compound & space group & method & calculated band gap [eV] \\
\hline
tetragonal AlZn7Ba2 & P-4m2 & r2SCAN meta-GGA & 0.0 \\
cubic CaH2 & Fm-3m & HSE06 hybrid DFT & 1.1 \\